With Tersoff (force field), we obtain for a sheet of BN (-0.75% biaxial strain in its plane) a ΔE vs. the undeformed cell of 3.518 meV/atom and an avg. in-plane σ2D (tension > 0) of -2.832 N/m.
With PET-OMAD-S (machine-learned potential), we obtain for intermetallic AuCuSn2 [P-3m1] (uniaxially strained by +1.5% along [1-100]) a ΔE vs. the undeformed cell of 0.837 meV/atom and a uniaxial stress (tension positive) of 0.889 GPa.
With DFT (PBEsol), we obtain for SiC [I-4m2] (+2% biaxial strain in the (001) plane, other dimensions held) (remark: doubtful) a ΔE vs. the undeformed cell of 9.729 meV/atom.
Calculations on MoSeTe [R3m] (ε_biax = +1% in the (0001) plane) with DFT (LDA) yield a ΔE vs. the undeformed cell of 2.396 meV/atom and a direction-averaged in-plane stress σip (positive for tension) of 1.846 GPa.
With SevenNet-l3i5 (machine-learned potential), we obtain for SrCaRu2O6 [Imm2] (-0.75% uniaxial strain along [100]) a ΔE vs. the undeformed cell of 0.310 meV/atom and a uniaxial stress (tension positive) of -1.099 GPa.
Calculations on InFeO3 (indium iron oxide) [P63/mmc] (shear strain of +3.6% between the [0001] and [11-20] directions) with PET-OMat-S (machine-learned potential) yield a ΔE vs. the undeformed cell of 3.937 meV/atom and a σ_shear of 2.861 GPa.
With PET-OMat-S (machine-learned potential), we obtain for Li2MgMn3O8 (lithium magnesium manganese oxide) [R-3m] (uniaxially strained by +2.4% along [0001]) a ΔE vs. the undeformed cell of 2.730 meV/atom and a uniaxial stress (tension positive) of 3.483 GPa.
With DFT (r2SCAN), we obtain for Cs2GeI6 [Fm-3m] (uniaxially strained by -3.6% along [110]) a ΔE vs. the undeformed cell of 3.072 meV/atom and a uniaxial stress (tension positive) of -0.709 GPa.